DFT results

* lone Na adatom on pristine Si(100) (asymmetric dimers, p(2×2) periodicity): transition-state theory on PBEsol with r2SCAN+rVV10's prefactor (remark: the same calculation in r2SCAN+rVV10 missed its lab check on barriers; probably depends on the cell's size; the prefactor is assumed, and may be tenfold off) surface-diffusion hop rate per path, lowest-barrier direction, 25 °C 2.2e+08 s⁻¹, surface-diffusion hop rate per path, lowest-barrier direction, 100 °C 1.2e+09 s⁻¹, surface-diffusion hop rate per path, lowest-barrier direction, 250 °C 9e+09 s⁻¹, surface-diffusion hop rate per path, lowest-barrier direction, 400 °C 2.7e+10 s⁻¹
* Mg/Pd(111) (single adatom): transition-state theory on RPBE with PBEsol's prefactor (remark: the same calculation in r2SCAN+rVV10 missed its lab check on barriers; the slab's magnetism may be an artefact; only a scale, as the barrier is under 3 kT) surface-diffusion hop rate per path, lowest-barrier direction, 25 °C 1.5e+11 s⁻¹, surface-diffusion hop rate per path, lowest-barrier direction, 100 °C 2.8e+11 s⁻¹, surface-diffusion hop rate per path, lowest-barrier direction, 250 °C 5.5e+11 s⁻¹, surface-diffusion hop rate per path, lowest-barrier direction, 400 °C 8e+11 s⁻¹
* single Co adatom on Ta(110) with Ga in a quarter of its top layer: transition-state theory on r2SCAN+rVV10 (remark: not checked against measurements; the added element's arrangement is assumed) surface-diffusion hop rate per path, lowest-barrier direction, 25 °C 0.00011 s⁻¹, surface-diffusion hop rate per path, lowest-barrier direction, 100 °C 0.25 s⁻¹, surface-diffusion hop rate per path, lowest-barrier direction, 250 °C 1800 s⁻¹, surface-diffusion hop rate per path, lowest-barrier direction, 400 °C 250000 s⁻¹
* adsorbed Ru monomer on compressively strained Pt(111) (3%, biaxial): transition-state theory on r2SCAN+rVV10 (remark: not checked against measurements) surface-diffusion hop rate per path, lowest-barrier direction, 25 °C 9.8e+09 s⁻¹, surface-diffusion hop rate per path, lowest-barrier direction, 100 °C 3e+10 s⁻¹, surface-diffusion hop rate per path, lowest-barrier direction, 250 °C 1.1e+11 s⁻¹